Calculated properties

Formula, Space group, Case, Theory, Remark, Isotropic ¹⁷⁷Hf hyperfine coupling a [MHz], Axial ¹⁷⁷Hf hyperfine coupling b (A∥ = a + 2b) [MHz]
HZO, Pc, "magnesium incorporated on the hafnium sublattice complexed with an interstitial hydrogen atom, polar orthorhombic phase, Hf and Zr in alternate (001) planes, charge 0, spin 1/2, about C1 symmetry, nucleus: Hf with 7 O at 2.02 to 2.27 Å, 2.27 Å from the atom with the most spin", DD-PBE0 on HSE06 geometries, this charge is never the stable one; the isotropic part lacks core polarization, -14.6, -0.57